reaction H2O* + Cl* → HCl* + OH* on Ru(0001) precovered with 5.9 Cl per nm², A = 1.02 nm² | rev-vdW-DF2 | O-H distance in the transition state (breaking bond) 1.34 Å | H-Cl distance in the transition state (forming bond) 1.45 Å | magnitude of the transition state's imaginary frequency (rigid slab) 134 cm-1 | net Bader charge on the adsorbate in the transition state -0.56 e | zero-point correction to the forward barrier -0.17 eV
reaction Ni(CH2CHCH2)(Cp)* → Ni(CH2CHCH2)* + (Cp)* on Ni/Si-terminated NiSi(111) precovered with 4.3 I per nm², A = 1.16 nm² | optB88-vdW//rev-vdW-DF2 (remark: the same calculation in rev-vdW-DF2 missed its lab check on clean surfaces' barriers; the layer rearranges into a higher form than its reference, and a lower one may exist; the clean surface was searched harder than the layer; DFT didn't follow the whole path; it binds differently on the clean surface; the clean surface's value is doubtful) | energy of the transition state less that on the clean surface, both relative to the gas 1.25 eV